## Hg1 Mg3 Se3 Te1 (P3m1, #156)
PET-OMat-S (machine-learned potential) results
remark: without LO-TO splitting
top optical phonon: 277 cm⁻¹